Simulation summary

formula; space group; system; functional; calculated band gap [eV]
Ca2N; R-3m; -0.75% biaxial strain in the (0001) plane; revPBE; 0.00